{"compound": "α-cristobalite SiO2(101) slab bearing 4.9 single silanols (≡Si-OH) per square nanometer of surface", "system": "band of the bend of OH bonded to Ta (mixed with the motion of the slab's own bonds; the 2nd highest in wavenumber of 3 such; 3 modes per cell) at the reacting site before the step Ta-O-H* + HfCl4 → Ta-O-HfCl3* + HCl (earlier: TaCl5 binds at O-H and loses Cl as HCl, then H2O replaces the grafted group's Cl with OH, releasing HCl (four times)), supercell cross-section 1.6 nm²", "method": "rev-vdW-DF2", "remark": "not checked against measurements; less sure, as it couples to atoms that were held", "infrared intensity per cell for polarization perpendicular to the surface [km/mol]": 49}